Crystal	Symmetry	Method	Formation energy [eV per atom]
CuHgPdO$_4$	Imma, #74	DFT (r2SCAN)	-0.54
Fe$_6$B$_2$P	Immm, #71	DFT (r2SCAN)	-0.17
Ag2(PF6)F2	P-3m1	DFT (r2SCAN)	-2.07
Y$_2$Pt$_4$ZnGe$_3$	P$\bar{4}$m2, #115	DFT (r2SCAN)	-0.95
TlBaO2Br	Cmcm	DFT (r2SCAN)	-1.72
Co$_3$Rh$_2$Se$_8$	C2/m, #12	DFT (r2SCAN)	-0.39
η-Mo3Fe3N	Fd-3m	DFT (r2SCAN)	-0.13
La$_2$MgAg$_4$Zn$_3$	P$\bar{4}$m2, #115	DFT (r2SCAN)	-0.25
Ce$_3$Ta$_2$N$_6$	I4/mmm, #139	DFT (r2SCAN)	-1.62
YbRhB$_4$	Pbam, #55	DFT (r2SCAN)	-0.61
Y$_2$Ag$_3$GeTe$_6$	C2/m, #12	r2SCAN+rVV10	-0.66
Ti$_2$NbIr	Fm$\bar{3}$m, #225	DFT (r2SCAN)	-0.55
NbRuIrPt	Pmmm, #47	DFT (r2SCAN)	-0.58
TiTaGeC	P-6m2	DFT (r2SCAN)	-0.72
La3Co2Zn4	C2/m	DFT (r2SCAN)	-0.17
Cs$_2$PuCl$_4$F$_2$	C2/m, #12	r2SCAN+rVV10	-2.76